Computed values

TaTiSrKO₆ (space group F4̄3m) was studied in DD-RSH-CAM with spin-orbit coupling, where its computed Eg equals 4.30 eV.